{"formula": "Mo3S8Sn", "sg": "Pmm2, no. 25", "case": "+2.4% biaxial strain in the (010) plane", "xc": "DFT-LDA", "remark": "doubtful: the average over energy may be far from the value at the Fermi level itself, and can even change the other way", "DOS near E_F (about ±0.4 eV) [states/eV per atom]": 0.237}
{"formula": "Au4CuIn2Sn", "sg": "Pmm2", "case": "at 12 GPa", "xc": "r2SCAN meta-GGA", "maximum first-shell In–neighbour separation r_max [Å]": 3.685, "change in cell volume [%]": -10.60}